Simulation summary

We ran HSE06 on r2SCAN geometries on an O atom (bonded to 2 In, 1 Ga and 1 Zn; 3.83 Å from the defect) at an O vacancy (charge +2; the missing O was bonded to 1 In, 1 Ga and 2 Zn; nearest metals Ga at 2.3 Å, Zn at 2.3 Å, Zn at 2.5 Å, In at 2.6 Å and Zn at 3.1 Å) in amorphous In-Ga-Zn-O (In:Ga:Zn = 3:2:1) (remark: such values missed their lab check; a learned potential made the glass) and found that its ¹⁷O quadrupolar coupling constant C_Q is 2.31 MHz.
When InMe3 adsorbed on bare amorphous HfO2 (coverage 0.84 per nm², reacted: split into InC2H6 (on O) and CH3 (on Hf), 1 In-C bond opened) is calculated with HSE06-D3//r2SCAN+rVV10 (remark: not checked against measurements; one small patch, and a learned potential made the glass; other products may be lower), the energy change on reactive adsorption of the gas-phase molecule (negative if exothermic) is -2.25 eV.
When the reaction Si-O + HBr → Si-Br + H-O of one molecule with one Si-O bond in amorphous phase of Hf2Si2O5N2 (in the product state for a representative 1.59 Å Si–O bond, attacked Si coordinated by 4 O, leaving O by 1 Si and 1 Hf at 129° to the bond) is calculated with r2SCAN+rVV10 (remark: a learned potential made the glass; other bonds change too; the molecule splits at another bond first; the attacked bond doesn't fully break), the Si···O separation of the attacked centre and the leaving atom is 1.69 angstrom, the distance from the molecule-derived Br to the attacked Si site is 2.83 angstrom, the r(Br_mol···H_transferred) is 3.77 angstrom and the r(leaving O···transferred H) is 0.98 angstrom.
We ran r2SCAN+rVV10 on the etch step (*N)2Si(OH)2 + HF(g) → (*N)SiF(OH)2 + *NH (HF breaking the Si-N back bond; once the site has reacted with 1 H2O; the site also has a dative bond to *NH2) on β-phase Si3N4 (0001) surface functionalized with NH2 at 6.0 groups/nm² and NH at 6.0 groups/nm² (1.50 nm² supercell) (remark: not checked against measurements; includes the relief of any strain from the step before; other bonds change too) and found that its product energy minus the sum of the isolated reactant energies is -1.98 eV.
When a single Pd adatom on Pt(111) is calculated with transition-state theory on PBEsol with r2SCAN+rVV10's prefactor (remark: the same calculation in r2SCAN+rVV10 missed its lab check on barriers), the rate constant k_hop(25 °C) per path, easiest direction is 2e+08 s⁻¹, the rate constant k_hop(100 °C) per path, easiest direction is 1.3e+09 s⁻¹, the rate constant k_hop(250 °C) per path, easiest direction is 1.1e+10 s⁻¹ and the rate constant k_hop(400 °C) per path, easiest direction is 3.7e+10 s⁻¹.
When polar orthorhombic (Pca21) Hf0.5Zr0.5O2 with Ba on 3.12% of the cation sites and Ta on 6.25% of the cation sites (stress-free, one quasi-random Zr15Hf14Ta2BaO64 cell) is calculated with r2SCAN+rVV10, the ECN of Ba is 7.0, the average bond length of Ba is 2.490 angstrom, the ECN of O is 3.3 and the average bond length of O is 2.132 angstrom.
When oxygen interstitial (O_i) in a-In-Ga-Zn-O with In:Ga:Zn = 3:1:1 (at a site where it relaxes in charge state 0 to a peroxide ion, with O–In bonds of 2.26, 2.29 and 2.31 Å on one O and 2.27 and 2.28 Å on the other) is calculated with DFT-r2SCAN (remark: a learned potential made the glass; not checked against measurements, and a related check on crystals missed; the RPA puts such levels lower in energy; one site in one model; includes a lasting rearrangement of the glass), the (0/-2) CTL below the CBM is 0.11 eV.
We ran DD-RSH-CAM on a B-for-Zn substitution in MgZn7Se8 in #216 (ordered alloy, 24g site, CN = 4 (Se), mean bond 2.46 Å) and found that its shortest B–Se separation, defect charge +1 is 2.10 angstrom, its magnitude of the B displacement from its lattice site for defect charge +1 is 0.01 angstrom, its shortest B–Se separation, defect charge -1 is 2.06 angstrom and its magnitude of the B displacement from its lattice site for defect charge -1 is 1.27 angstrom.
We ran DFT-r2SCAN on an O atom (bonded to 1 In and 2 Ga; 2.60 Å from the defect) at interstitial H (charge -1; as H on metal; nearest metals In at 1.7 Å, In at 3.0 Å, Ga at 3.1 Å, Ga at 3.3 Å and Ga at 3.6 Å) in amorphous In-Ga-Zn-O (In:Ga:Zn = 2:3:1) (remark: such values missed their lab check; a learned potential made the glass; usually not the lowest form at this charge) and found that its ¹⁷O quadrupolar coupling constant C_Q is 5.38 MHz and its asymmetry parameter of the nuclear quadrupole interaction is 0.30.
We ran r2SCAN ΔSCF on r2SCAN+rVV10 geometries on a Cl atom (bonded to Mo, and to Zr of the surface; Cl-Mo 2.59 Å, Cl-surface Zr 2.68 Å) of intact adsorbed MoOCl4 on bare monoclinic ZrO2(-111) (coverage 0.75 per nm²) (remark: its lab check passed, but had no case like this; partly dissociated, with a bond stretched by over 18%) and found that its EB(Cl 2p3/2) (adsorbate-free surface E_vac = 0, calibrated to one experimental line) is 203.57 eV.
We ran LAK on r2SCAN geometries on an In atom (bonded to 5 O; 3.58 Å from the defect) at an O vacancy holding one H (charge +1; as H on metal; the missing O was bonded to 2 Ga and 1 Zn; nearest metals Ga at 1.8 Å, Zn at 1.9 Å, Ga at 2.8 Å, Ga at 3.2 Å and In at 3.5 Å) in amorphous In-Ga-Zn-O (In:Ga:Zn = 10:1:1) (remark: such values missed their lab check, which had only other elements; a learned potential made the glass) and found that its ¹¹⁵In nuclear quadrupole coupling constant (C_Q) is -316 MHz.
When a Ga-on-Zn antisite neighboring a missing In atom in IGZO in #10 (ordered-cation cell, In site, coordination number 6 (O), d_avg = 2.19 Å, M = 1 μB (q = -1), M = 0 μB (q = -2)) is calculated with HISS, the mass-weighted lattice relaxation ΔQ between the -1 and -2 charge states is 3.14 amu^½ Å and the max. atomic displacement, -1/-2 is 0.21 angstrom.
When a vanadium-for-La substitution in hexagonal lanthana (spin state with total moment 1 μB for defect charge +3 and 0 μB for defect charge +2) is calculated with DFT-r2SCAN (remark: one charge would lose its carrier to a band; the host also self-traps holes; from an extrapolated curve; such barriers missed their lab check, and real ones can be far lower), the hole capture barrier Eb (classical, CCD, initial charge state q = +2) is 0.27 eV and the activation barrier for capture of a hole at charge +2, Marcus model is 0.29 eV.
We ran ωB97M-V/SMD//B3LYP-D4 with no outer waters on [Mn(H2O)6]²⁺ + I⁻ = [MnI(H2O)5]⁺ + H2O in aqueous solution (remark: this method missed its lab check; the method's mean absolute error on like measurements is 9.3 log units) and found that its binding constant expressed as log10 K at 25 °C is 3.8 and its ΔrG⦵(25 °C) is -21.8 kJ mol⁻¹.
When the aqueous cleavage of the Si-N bond of SiF3-NHSiH3 (a cluster model of silicon nitride) by H3PO4 (4 further explicit waters, etchant at 1 mol/L, associative path) is calculated with PBE0-D3(BJ)/SMD//B3LYP-D4 (remark: this method missed its lab check; in ωB97M-V/SMD it lies below a neighboring minimum, so is no barrier from that side), the free energy of the H-transfer transition state TS4 relative to the isolated reactants at 25 °C is -30.3 kJ mol⁻¹.
We ran LAK with a full core hole on r2SCAN geometries on the O atom (of those within 4 Å) whose 1s level changes most at an O vacancy (charge 0) in amorphous In-Zn mixed oxide with a molar In-to-Zn ratio of 1:3 (remark: such values missed their lab check; a learned potential made the glass; most sites may ionize in a larger cell; some sites aren't minima in HSE06; some sites include a lasting rearrangement of the glass) and found that its ⟨ΔE_centroid⟩ (O K-edge XAS, same atom with defect minus without, mean over 27 sites) is -0.03 eV, its O K-edge absorption centroid shift relative to the same atom without the defect, minimum over 27 sites is -0.53 eV, its shift of the intensity-weighted mean energy of the oxygen K-edge absorption from the same atom's defect-free value, maximum over 27 sites is 0.15 eV, its 1σ scatter of the O K-edge XAS center-of-gravity shift over 27 sites is 0.16 eV, its defect-induced shift of the O K-edge XANES centroid for the same atom (mean of the 3 sites with 2 In + 2 Zn coordination) is -0.15 eV and its defect-induced shift of the O K-edge XANES centroid for the same atom (mean of the 4 sites with 3 In + 1 Zn coordination) is -0.02 eV.
We ran r2SCAN+rVV10 on the etch step Br2(g) → Br (held as an anion, near the surface but with no covalent bond to it) + Br (on the site's own Ge and its neighbour Ge), with the surface's Ge-Ge (the named bond) parted (the first reaction of Br2 near the Ge-Ge chain bond of (*Ge)(*GeH)2GeBr) on Ge(110), with one H on each top Ge atom (1.36 nm² cell) and found that its Br-Br distance at the transition state, a bond that the reaction breaks is 2.63 angstrom and its ν_imag of the transition state (lower bound) is 24 1/cm.
When a N-for-O substitution neighboring a N-for-O substitution in rutile germania in #136 (charge 0, spin 1, about C2h symmetry, nucleus: N with 3 Ge at 1.91 to 1.94 Å, part of the defect and with the most spin, mean of 2 alike) is calculated with DFT-HSE06, the ¹⁴N isotropic hyperfine coupling constant is 16.9 MHz, the ¹⁴N dipolar HFCC A_dip (A∥ = A_iso + 2A_dip) is 21.2 MHz, the CQ(¹⁴N) is 3.89 MHz, the nuclear quadrupole coupling asymmetry η is 0.08, the local spin population from Voronoi analysis is 0.898 electrons and the Ns↑ − Ns↓ in the atom's PAW sphere is 0.023 electrons.
When a Zn atom (neighbours O at 1.95, 1.95 and 2.05 Å; H at 1.75 Å; nearest metal Zn at 2.86 Å; 1.75 Å from the defect) at interstitial H (charge -1; as H on metal; nearest metals Zn at 1.7 Å, Zn at 1.8 Å, Zn at 1.9 Å, Zn at 2.6 Å and Zn at 3.3 Å) in amorphous Ga-Zn mixed oxide with a molar Ga-to-Zn ratio of 1:2 is calculated with r2SCAN ΔSCF (remark: not checked against measurements; a learned potential made the glass; usually not the lowest form at this charge; without the cell's charged background, about 0.2 eV higher per unit of positive charge), the ΔEB(Zn 2p) with respect to the pristine-film Zn average is 0.40 eV.
When the reaction In-O-H* + SiMe3(NMe2) → In-O-SiMe3* + HNMe2 (next cycle's ligand exchange; following O-H* + InMe3 → O-InMe2* + CH4 and then O-InMe2* + H2O → O-InMe(OH)* + CH4 and then O-InMe(OH)* + H2O → O-In(OH)2* + CH4; the grafted In is bonded to one O and one OH of the surface) on α-cristobalite SiO2(101) slab with 4.9 single Si–OH groups per square nanometer of surface (1.63 nm² surface cell) is calculated with r2SCAN+rVV10 (remark: the starting surface has a lower form), the difference in surface-normal dipole per cell, reacted surface without any gaseous product minus the step's starting surface (positive towards the vacuum) is 0.11 e Å.
We ran rev-vdW-DF2 on the SiH3SiH2SiH2–H bond-breaking step Si3H8* → SiH3SiH2SiH2* + H* on Si-terminated TaSi2(10-12) with 3.9 N(CH3)2 nm⁻² preadsorbed (1.53 nm² surface supercell) (remark: this method missed its lab check on clean surfaces' barriers; the surface itself rearranges; the layer rearranges into a higher form than its reference, and a lower one may exist; an adsorbed state may be short-lived) and found that its Ea of the reverse step, with the products adsorbed apart as the reference is 0.83 eV.
When the 36 Ga atoms in amorphous Ga-Zn mixed oxide with a molar Ga-to-Zn ratio of 1:1 (pristine, quenched model 6) is calculated with HSE06 on r2SCAN geometries (remark: such values missed their lab check; a learned potential made the glass), the overall mean magnitude of the ⁷¹Ga NMR quadrupolar coupling C_Q is 15.7 MHz, the mean gallium-71 quadrupolar coupling magnitude C_Q for the 32 atoms with 4 oxygen nearest neighbours is 15.9 MHz and the mean gallium-71 quadrupolar coupling magnitude C_Q for the 4 atoms with 5 oxygen nearest neighbours is 14.0 MHz.
When In_i point defect near the interface of a-HfO2 on a-In3GaZn2O8 (5.3 Å into the amorphous HfO2 from interface 1, bonded to 6 O at charge +3, bonded to 1 Hf + 4 O at charge +1) is calculated with DFT-HSE06 (remark: one site in one model; shallow levels aren't counted; includes a wider rearrangement of the stack; the defect moves or rebonds away from this site; its depth differs with its charge), the most stable charge state over the full EF range of the a-In3GaZn2O8 bandgap is 3 e.
We ran DFT-HSE06 on a N-for-C substitution neighboring a Si-on-C antisite in 4H-silicon carbide in #186 (4H polytype, charge 0, spin 1/2, on the hexagonal site of C and the quasi-cubic site of C, about Cs symmetry, nucleus: C with 4 Si at 1.85 to 1.89 Å, 1.87 Å from the atom with the most spin, mean of 2 alike) (remark: this charge is never the stable one) and found that its smallest-magnitude principal component of the carbon-13 HFC tensor is 22.9 MHz, its intermediate-magnitude principal value of the ¹³C hyperfine tensor is 23.2 MHz, its principal ¹³C hyperfine coupling constant of largest magnitude is 30.1 MHz and its core contribution to A_iso(¹³C) is -1.43 MHz.